* TaNbOs [Cmmm]: r²SCAN crystallographic density D_x 15.60 g/cm³, decomposition energy (negative if stable) -20 meV atom⁻¹, atomisation energy per atom 7.86 eV per atom, density of states at the Fermi level 0.33 per eV per atom
* monoclinic yttrium rhenium oxide (Y₅Re₂O₁₂) [C2/m]: r²SCAN formation enthalpy -3.2 eV per atom